Computed values

r2SCAN meta-GGA predicts that Sn$_{2}$CdCa$_{4}$ [No. 166] has a length of lattice vector a of 5.385 angstrom, a c lattice constant of 26.30 angstrom, a volumetric mass density of 3.847 g/cc, a mean NN distance of 3.270 angstrom, a d$_{min}$(Sn–first shell) of 3.249 angstrom and a longest Sn bond length in the first coordination shell of 3.340 angstrom.

HSE06 hybrid DFT predicts that SnRaLiNaSe$_{4}$ [No. 82] (-1.6% isotropic strain within the (001) plane) has a length of lattice vector a of 7.255 angstrom, a c lattice constant of 8.808 angstrom, a volumetric mass density of 4.947 g/cc, a mean NN distance of 2.682 angstrom, a d$_{min}$(Ra–first shell) of 3.415 angstrom and a longest Ra bond length in the first coordination shell of 3.589 angstrom.

HSE06+D3 gives S [No. 14] a length of lattice vector a of 10.80 angstrom, a cell parameter along the b axis of 7.473 angstrom, a c lattice constant of 16.26 angstrom, a volumetric mass density of 1.898 g/cc, a mean NN distance of 2.034 angstrom and a β (conventional cell) of 129.7 °. When S (rhombic α, Fddd) is measured, the density is 2.07 g/cm³ (293 K).

r2SCAN meta-GGA gives Ag$_{2}$MgTeSe$_{4}$ [No. 74] a length of lattice vector a of 7.919 angstrom, a cell parameter along the b axis of 8.025 angstrom, a c lattice constant of 11.27 angstrom, a volumetric mass density of 6.338 g/cc, a mean NN distance of 2.783 angstrom and a d$_{min}$(Se–first shell) of 2.749 angstrom.